{"formula": "BiNaS2", "sg": "R-3m", "case": "using the CuBiS2 cell parameters", "xc": "r2SCAN meta-GGA", "mean distance to the nearest neighbour [Å]": 2.422, "mean distance from the Na site to its 2 nearest neighbours [Å]": 2.321}
{"formula": "BaLuO6I", "sg": "P312", "case": "+3% biaxial strain in the (0001) plane, other dimensions held", "xc": "HSE06 hybrid DFT", "mean distance to the nearest neighbour [Å]": 2.035, "shortest distance from O to its first shell of neighbours [Å]": 1.893, "longest distance from O to its first shell of neighbours [Å]": 1.893}